Calculated properties

formula & symmetry & case & theory & result \\
\hline
SnGeSi2O8 & C2 & +1.5% biaxial strain in the (001) plane & r2SCAN meta-GGA & energy relative to the unstrained cell 0.829 meV/atom; mean in-plane stress, positive in tension 0.578 GPa \\
MoSSe & - & sheet, -2% biaxial strain in its plane & DFT (PBE) & theoretical band gap 1.63 eV \\